DFT results

Task: estimate the HSE06 on r2SCAN geometries result for an O atom (bonded to 2 In and 1 Ga; 2.89 Å from the defect) at an O vacancy (charge 0; the missing O was bonded to 2 In and 1 Ga; nearest metals In at 1.8 Å, In at 2.3 Å, Ga at 3.0 Å, Ga at 3.1 Å and Ga at 3.3 Å) in a-In-Ga-O (cation ratio In:Ga = 1:1) (remark: such values missed their lab check; a learned potential made the glass).
Answer: ¹⁷O C_Q 6.14 MHz

Q: What does PBEsol ΔSCF on r2SCAN geometries give for the As–C complex (As(Si)–Cᵢ) in 4H-silicon carbide (4H polytype, charge -1, on the Si site with 4 C at 1.89 to 1.90 Å, atom: C with 1 C at 1.46 Å, 1 As at 1.74 Å and 2 Si at 1.94 to 1.96 Å, part of the defect) (remark: such values missed their lab check)?
A: The C 1s XPS chemical shift vs. the mean of all carbon sites in the defect-free crystal is -1.22 eV.

Task: estimate the r2SCAN+rVV10 on rescaled rev-vdW-DF2 geometries result for Ni substituting for one Ti atom at a depth of 4.2 Å in Al-terminated γ-TiAl(110) (Miller indices refer to the four-atom cell) (remark: the same calculation in rev-vdW-DF2 missed its lab check on pure metals; the slab may have a lower magnetic state).
Answer: substitutional incorporation energy of Ni from its ferromagnetic elemental solid, with the displaced Ti placed in solid Ti 0.41 eV

Task: estimate the ωB97M-V//r2SCAN+rVV10 result for the reaction N-H* + SnCl4 → N-SnCl3* + HCl on amorphous Si₃N₄ with 4.3×10¹⁴ cm⁻² NH₂ and 4.3×10¹⁴ cm⁻² NH (simulation cell cross-section 1.16 nm²) (remark: r2SCAN+rVV10 missed its lab check on barriers; its edge-sharing tetrahedra may be unusually reactive; one patch of a glass that a learned potential made; the saddle may be that of another motion; the slab has a lower form).
Answer: surface reaction barrier starting from the adsorbed state 0.74 eV, ΔE‡ relative to the separated reactants -0.83 eV and largest barrier from a minimum on the path itself 0.86 eV

Task: estimate the r2SCAN on HSE06 geometries result for a substitutional C impurity at the O site (C(O)) in ZnO (zinc oxide) (charge +1, spin 3/2, about C3v symmetry, nucleus: Zn with 3 O at 1.93 to 1.94 Å and 1 C at 2.14 Å, 2.14 Å from the atom with the most spin, mean of 3 alike) (remark: this charge is never the stable one; the isotropic part lacks core polarization).
Answer: isotropic part of the zinc-67 hyperfine coupling -2.60 MHz and ⁶⁷Zn dipolar hyperfine coupling T (A∥ = a_iso + 2T) 4.43 MHz

Q: What does transition-state theory on r2SCAN+rVV10 with rev-vdW-DF2's prefactor give for one aluminum atom adsorbed on the bare (001) face of β-phase Mo₂N (remark: this method missed its lab check on barriers; the slab's magnetism may be an artefact)?
A: The site-to-site jump frequency per path along the easiest direction at 25 °C is 0.0011 s⁻¹, the site-to-site jump frequency per path along the easiest direction at 100 °C is 1.7 s⁻¹, the site-to-site jump frequency per path along the easiest direction at 250 °C is 6900 s⁻¹ and the site-to-site jump frequency per path along the easiest direction at 400 °C is 700000 s⁻¹.

Q: What does r2SCAN meta-GGA give for interstitial F in amorphous In-Zn-O with an In/Zn atomic ratio of 1/3 (site occupied as fluoride at defect charge -1, F lying 2.00 Å from one Zn and 2.36 and 2.47 Å from two In cations, electron chemical potential at the CBM, ½F₂ reference state) (remark: a learned potential made the glass; not checked against measurements; one site in one model)?
A: The ΔEf (charge -1) is -2.85 eV.

Q: What does r2SCAN+rVV10 with PBEsol's Born charges and ε∞ give for rutile TiO2 with 2 Sc for Ti and 1 O vacancy in 8 formula units (lowest arrangement found, (110) film at -2% biaxial strain, space group Imm2, the ideal rutile cell's axes a ≤ b, single domain at 0 K and fixed strain) (remark: this method missed its lab check; for one orientation of the dopants; undoped rutile TiO2 comes out much too soft)?
A: The smallest principal value of the zero-frequency dielectric tensor is 17.0, the middle eigenvalue of ε_static is 31.8 and the largest eigenvalue of the static dielectric tensor is 33.5.